Simulation summary

We ran DD-PBE0 on HSE06 geometries on the $\mathrm{In_{Ga}}$–$\mathrm{Fe_{Ga}}$ complex in hexagonal GaN (charge 0, spin 5/2, about Cs symmetry, nucleus: Ga with 4 N at 1.93 to 1.96 Å, 3.22 Å from the atom with the most spin, mean of 2 alike) (remark: the isotropic part lacks core polarization) and found that its A$_{iso}$(⁶⁹Ga) is 5.86 MHz and its ⁶⁹Ga anisotropic hyperfine parameter b (A∥ = a + 2b) is 1.23 MHz.